With MACE-MPA-0 (machine-learned potential), we obtain for Y2CoGa8 (P4/mmm, #123) a volume of 18.3 Å³/atom.
With mBEEF, we obtain for AgNi8In3 (R3m, #160) ((10-10) biaxial strain, ε = +1.5%) a DOS near E_F (about ±0.4 eV) of 1.040 states/eV per atom.
Calculations on VCoGe (Pnma, #62) with optB88-vdW (remark: doubtful: the average over energy may be far from the value at the Fermi level itself, and can even change the other way) yield a DOS near E_F (about ±0.4 eV) of 0.909 states/eV per atom.
Calculations on Nb2Co (I4/mcm) with TPSS yield a DOS near E_F (about ±0.2 eV) of 0.892 states/eV per atom.
With GGA-PBEsol, we obtain for ScAuSn (Pnma) a polycrystalline transverse sound velocity of 1.724 km s⁻¹ and an elastic Debye temperature θ_D of 211.5 K.
Calculations on Sn3CoNi12 (P4/mmm) with GGA-PBEsol yield a volume of 11.9 Å³/atom.
With r²SCAN, we obtain for TiRhPtCu (Pmmm, #47) (at a pressure of 3 GPa) a volume of 13.6 Å³/atom.
With GGA-PBEsol, we obtain for Zr3Ge (Pm-3n, #223) an E_f of -0.42 eV/atom.